Simulation summary

When AlAu$_{2}$BaGa (I$\bar{4}$m2) is calculated with DFT (r2SCAN), the electrons per atom (filled shells, Ba 5p) is 6.0, the band centre from the Fermi level (filled shells, Ba 5p) is -13.49 eV, the electrons per atom (filled shells, Au 5d) is 9.6, the band centre from the Fermi level (filled shells, Au 5d) is -5.05 eV, the electrons per atom (filled shells, Ga 4s) is 1.4 and the band centre from the Fermi level (filled shells, Ga 4s) is -6.19 eV. When CoFeIrV (Pmmm) is calculated with DFT (r2SCAN), the electrons per atom (filled shells, V 3d) is 3.9, the band centre from the Fermi level (filled shells, V 3d) is -2.53 eV, the electrons per atom (filled shells, Fe 3d) is 6.7, the band centre from the Fermi level (filled shells, Fe 3d) is -3.01 eV, the electrons per atom (filled shells, Co 3d) is 7.8 and the band centre from the Fermi level (filled shells, Co 3d) is -2.39 eV. We ran DFT (r2SCAN) on filled skutterudite EuRu4P12 and found that its electrons per atom (filled shells, Eu 5d) is 1.9, its electrons per atom (filled shells, Eu 4f) is 6.8, its band centre from the Fermi level (filled shells, Eu 4f) is -0.43 eV, its electrons per atom (filled shells, Ru 4d) is 7.4, its band centre from the Fermi level (filled shells, Ru 4d) is -2.13 eV and its electrons per atom (filled shells, P 3p) is 3.3. When C$_{2}$Cs$_{2}$MoO$_{4}$S$_{5}$ (Pna2$_{1}$) is calculated with DFT (r2SCAN), the electrons per atom (filled shells, O 2p) is 4.6, the band centre from the valence band top (filled shells, O 2p) is -4.57 eV, the electrons per atom (filled shells, S 3p) is 4.2 and the band centre from the valence band top (filled shells, S 3p) is -2.99 eV. We ran DFT (r2SCAN) on Tb8Rh5C12 (C2/m) and found that its electrons per atom (filled shells, Tb 5d) is 1.9, its band centre from the Fermi level (filled shells, Tb 5d) is -3.50 eV, its electrons per atom (filled shells, Rh 4d) is 8.2, its band centre from the Fermi level (filled shells, Rh 4d) is -2.65 eV, its electrons per atom (filled shells, C 2p) is 3.1 and its band centre from the Fermi level (filled shells, C 2p) is -5.19 eV. When C$_{8}$H$_{14}$INO$_{2}$Si (P2$_{1}$) is calculated with r²SCAN+rVV10, the electrons per atom (filled shells, C 2p) is 2.9, the band centre from the valence band top (filled shells, C 2p) is -5.29 eV, the electrons per atom (filled shells, O 2p) is 4.5, the band centre from the valence band top (filled shells, O 2p) is -5.00 eV, the electrons per atom (filled shells, I 5p) is 5.7 and the band centre from the valence band top (filled shells, I 5p) is -0.18 eV. When Ba$_{3}$MoO$_{9}$Sn$_{2}$ (C2/m) is calculated with r²SCAN+U, the electrons per atom (filled shells, Ba 5p) is 5.9, the band centre from the valence band top (filled shells, Ba 5p) is -11.72 eV, the electrons per atom (filled shells, Sn 5s) is 0.6, the band centre from the valence band top (filled shells, Sn 5s) is -8.06 eV, the electrons per atom (filled shells, Sn 5p) is 0.9 and the band centre from the valence band top (filled shells, Sn 5p) is -5.36 eV. When Ti3Mn4P4 (Immm) is calculated with DFT (r2SCAN), the electrons per atom (filled shells, Ti 3d) is 3.0, the band centre from the Fermi level (filled shells, Ti 3d) is -2.30 eV, the electrons per atom (filled shells, Mn 3d) is 5.9, the band centre from the Fermi level (filled shells, Mn 3d) is -2.43 eV, the electrons per atom (filled shells, P 3p) is 3.8 and the band centre from the Fermi level (filled shells, P 3p) is -4.93 eV. We ran DFT (r2SCAN) on HfPd$_{2}$Zn (I4/mmm) and found that its electrons per atom (filled shells, Hf 5d) is 3.1, its band centre from the Fermi level (filled shells, Hf 5d) is -3.20 eV, its electrons per atom (filled shells, Pd 4d) is 9.3, its band centre from the Fermi level (filled shells, Pd 4d) is -4.14 eV, its electrons per atom (filled shells, Zn 3d) is 9.9 and its band centre from the Fermi level (filled shells, Zn 3d) is -7.87 eV. When C$_{9}$H$_{6}$Br$_{3}$N (P$\bar{1}$) is calculated with r²SCAN+rVV10, the electrons per atom (filled shells, C 2p) is 2.7, the band centre from the valence band top (filled shells, C 2p) is -5.52 eV, the electrons per atom (filled shells, H 1s) is 0.7, the band centre from the valence band top (filled shells, H 1s) is -6.38 eV, the electrons per atom (filled shells, N 2p) is 3.0 and the band centre from the valence band top (filled shells, N 2p) is -5.91 eV. We ran DFT (r2SCAN) on AsB$_{2}$GeTa$_{4}$ (P$\bar{6}$m2) and found that its electrons per atom (filled shells, B 2p) is 2.6, its band centre from the Fermi level (filled shells, B 2p) is -3.44 eV, its electrons per atom (filled shells, As 4s) is 1.5, its band centre from the Fermi level (filled shells, As 4s) is -12.03 eV, its electrons per atom (filled shells, As 4p) is 3.6 and its band centre from the Fermi level (filled shells, As 4p) is -4.10 eV. When CaHg$_{2}$ (P6/mmm) is calculated with DFT (r2SCAN), the electrons per atom (filled shells, Hg 5d) is 10 and the band centre from the Fermi level (filled shells, Hg 5d) is -7.63 eV.